Formula; Space group; Theory; Result
CaCuO8P2Sr; P-1; HSE06; calculated VBM–CBM gap 4.2 eV
AsNiO5Zn; Pnma; r2SCAN+U; "occupation n_4p per As atom 1.2; As 4p-band center vs. VBM (occupied states) -5.51 eV; occupation n_2p per O atom 5.0; O 2p-band center vs. VBM (occupied states) -3.19 eV"